Computed values

| Compound | Symmetry | Method | Remark | Polycrystalline shear modulus in the Voigt-Reuss-Hill approximation [GPa] | E_VRH [GPa] | Elastic constant C11 [GPa] | Elastic constant C12 [GPa] | Elastic constant C13 [GPa] | Elastic constant C33 [GPa] |
|---|---|---|---|---|---|---|---|---|---|
| Ta4Ti3 | P6/mmm | PET-MAD-S 1.6 (machine-learned potential) | doubtful: the cell is unstable against strain in DFT | 25.36 | 71.70 | 205.9 | 93.46 | 95.85 | 279.7 |